Simulation summary

crystal & symmetry & system & method & remark & result \\
\hline
HfZrO4 & Pc & N on O's site next to Y on Hf's site, polar orthorhombic phase, Hf and Zr in alternate (001) planes, charge 0, on the O site with 2 Zr at 2.04 to 2.16 Å and 1 Hf at 2.13 Å & r2SCAN & such values missed their lab check & initial-state ΔEB(O 1s), defective minus perfect crystal, for a single atom 2.3 Å from the defect centre (lower signed value of 2 site types there) -0.32 eV; O 1s BE shift vs. defect-free bulk in the initial-state approximation (single atom 2.3 Å from the defect centre, higher-valued of 2 environments at this distance) -0.08 eV; defect-induced change in the 1s binding energy of one oxygen atom 2.4 Å from the center of the defect (initial-state model, relative to the perfect crystal) 1.93 eV; defect-induced change in the 1s binding energy of one oxygen atom 2.5 Å from the center of the defect (initial-state model, relative to the perfect crystal) -0.34 eV; defect-induced change in the 1s binding energy of one oxygen atom 2.6 Å from the center of the defect (initial-state model, relative to the perfect crystal) -0.25 eV; defect-induced change in the 1s binding energy of one oxygen atom 2.7 Å from the center of the defect (initial-state model, relative to the perfect crystal) 0.26 eV \\
monoclinic HfO2 & P21/c, monoclinic & Mg_{Hf}–Ta_{Hf} pair, in the q = -1 charge state & r2SCAN & such values missed their lab check & defect-induced change in the 1s binding energy of one oxygen atom 1.2 Å from the center of the defect (initial-state model, relative to the perfect crystal) -0.25 eV; defect-induced change in the 1s binding energy of one oxygen atom 1.3 Å from the center of the defect (initial-state model, relative to the perfect crystal) -0.01 eV; defect-induced change in the 1s binding energy of one oxygen atom 2.4 Å from the center of the defect (initial-state model, relative to the perfect crystal) 0.36 eV; defect-induced change in the 1s binding energy of one oxygen atom 2.5 Å from the center of the defect (initial-state model, relative to the perfect crystal) -0.80 eV; initial-state ΔEB(O 1s), defective minus perfect crystal, for a single atom 2.7 Å from the defect centre (lower signed value of 2 site types there) -0.51 eV; O 1s BE shift vs. defect-free bulk in the initial-state approximation (single atom 2.7 Å from the defect centre, higher-valued of 2 environments at this distance) -0.09 eV \\
bixbyite In2O3 & Ia-3, cubic & Ga_{In}–V_{In} pair, net charge -1, at the In lattice position having 6 O atoms 2.13 to 2.23 Å away & r2SCAN & such values missed their lab check & defect-induced change in the 1s binding energy of one oxygen atom 3.1 Å from the center of the defect (initial-state model, relative to the perfect crystal) 1.00 eV; defect-induced change in the 1s binding energy of one oxygen atom 3.2 Å from the center of the defect (initial-state model, relative to the perfect crystal) -1.31 eV; defect-induced change in the 1s binding energy of one oxygen atom 3.5 Å from the center of the defect (initial-state model, relative to the perfect crystal) -0.18 eV; defect-induced change in the 1s binding energy of one oxygen atom 4.0 Å from the center of the defect (initial-state model, relative to the perfect crystal) -1.03 eV \\
m-ZrO2 & - & Cl_{O}–F_{O} pair, net charge 0, at the O lattice position having 3 Zr atoms 2.05 to 2.16 Å away & r2SCAN & such values missed their lab check & defect-induced change in the 1s binding energy of one oxygen atom 2.4 Å from the center of the defect (initial-state model, relative to the perfect crystal) 0.29 eV; defect-induced change in the 1s binding energy of one oxygen atom 2.6 Å from the center of the defect (initial-state model, relative to the perfect crystal) 0.14 eV; defect-induced change in the 1s binding energy of one oxygen atom 2.8 Å from the center of the defect (initial-state model, relative to the perfect crystal) 0.10 eV; defect-induced change in the 1s binding energy of one oxygen atom 3.0 Å from the center of the defect (initial-state model, relative to the perfect crystal) 0.20 eV; defect-induced change in the 1s binding energy of one oxygen atom 3.3 Å from the center of the defect (initial-state model, relative to the perfect crystal) 0.10 eV; defect-induced change in the 1s binding energy of one oxygen atom 3.5 Å from the center of the defect (initial-state model, relative to the perfect crystal) -0.11 eV \\
beta-Ga2O3 & C2/m, monoclinic & C_{O}–Zr_{Ga} pair, defect charge -1, 6-fold Ga site (Ga–O 1.94–2.08 Å) and 4-fold O site (O–Ga 1.87–2.08 Å) & r2SCAN & such values missed their lab check & mean O 1s BE shift vs. defect-free bulk in the initial-state approximation (2 atoms 3.2 Å from the defect centre, lower-valued of 2 groups at this distance) -0.54 eV; O 1s BE shift vs. defect-free bulk in the initial-state approximation (single atom 3.2 Å from the defect centre, higher-valued of 2 environments at this distance) -0.48 eV; ΔEB(O 1s) relative to the perfect crystal (initial state, mean of 2 atoms 3.8 Å from the defect centre) -0.55 eV; defect-induced change in the 1s binding energy of one oxygen atom 4.0 Å from the center of the defect (initial-state model, relative to the perfect crystal) -0.56 eV \\
wurtzite BeO & P63mc & B on Be's site next to F on O's site, charge -2 & r2SCAN & such values missed their lab check & defect-induced change in the 1s binding energy of one oxygen atom 4.7 Å from the center of the defect (initial-state model, relative to the perfect crystal) -2.36 eV \\
α-Al2O3 & R-3c & Si on Al's site next to Y on Al's site, charge -1 & r2SCAN & such values missed their lab check & ΔEB(O 1s) relative to the perfect crystal (initial state, mean of 3 atoms 2.0 Å from the defect centre) -1.99 eV; ΔEB(O 1s) relative to the perfect crystal (initial state, mean of 3 atoms 2.6 Å from the defect centre) 0.29 eV; ΔEB(O 1s) relative to the perfect crystal (initial state, mean of 3 atoms 3.1 Å from the defect centre) -1.08 eV \\